{"formula": "polar orthorhombic (Pca21) ZrO₂ with Ce on 6.25% of the cation sites", "case": "all stresses relaxed to zero, one SQS model Zr₃₀Ce₂O₆₄, homogeneous (not domain-wall) switching with polar and spacer layers swapped", "xc": "GGA-PBEsol", "remark": "not checked against measurements", "ΔE_sw (switching barrier) [meV per formula unit]": 30.6, "relative energy of the reversed state (initial state = 0, dopants not redistributed) [meV per formula unit]": 0.0, "P_s along c (ΔP/2) [μC/cm²]": 51.5}
{"formula": "ferroelectric Pca21-phase HfO₂ with uncompensated V_O (1.56% of O sites)", "case": "zero stress, Hf₃₂O₆₃ supercell, lowest-energy unconstrained polarization switching path found for 32 formula units", "xc": "r²SCAN", "remark": "not checked against measurements; a path that begins at a vacancy wasn't tried", "ΔE_sw (switching barrier) [meV per formula unit]": 65.3}